Computed values

r²SCAN+rVV10 gives zinc blende Al₀.₆₇Sc₀.₃₃N doped with 16.7% Y on the cation sites (stress-free, one quasi-random Al24Sc16Y8N48 cell) (remark: not checked against measurements) a lattice constant a of 4.674 Å.
r2SCAN meta-GGA predicts that an H atom (neighbours In at 1.77 Å (which has 3 O), In at 2.04 Å (5 O); nearest O at 2.48 and 2.78 Å) at an O vacancy holding two H (charge +2; as one H on metal and a hydroxyl; the missing O was bonded to 3 In; nearest metals In at 1.8 Å, In at 2.3 Å, In at 2.3 Å, In at 3.2 Å and In at 3.6 Å) in a-InGaZnO (In:Ga:Zn = 10:1:1) (remark: such values missed their lab check, which had only other elements; a learned potential made the glass) has a quadrupole coupling C_Q of ²H of 0.067 MHz and a field-gradient asymmetry η of 0.32.
LAK gives an oxygen vacancy in a stack of (001)-oriented monoclinic HfO₂ between two TaC(001) electrodes (4.7 Å from the electrode's outer plane at interface 2, in the monoclinic HfO2, at a site bonded to 3 Hf, 7.5×10¹³ per cm²) (remark: one site in one model; the charge is unsure) a charge state at the electrode's Fermi level of 1 e.
LAK + Landauer transport predicts that Ni substituting for Si at the (112)[1-10] symmetric tilt grain boundary in C11b MoSi2 (1.22 solute atoms per nm²) (remark: the same calculation in r2SCAN missed its lab check on pure metals' clean boundaries; may not be converged; sensitive to the cell, as the crystal has few channels) has a specific resistance added to the clean boundary's of 47.4 fΩ m², a specific resistance of 63.8 fΩ m², a mean electron reflection probability of 88.1 % and a Landauer conductance per area of 0.01381 ×10¹⁵ S/m².